## SrAgIn2Sn (I4mm)
r2SCAN meta-GGA results
lattice parameter a: 4.657 angstrom
unit-cell edge length c: 12.47 angstrom
density ρ: 6.679 g/cm³
average nearest-neighbour interatomic distance: 2.924 angstrom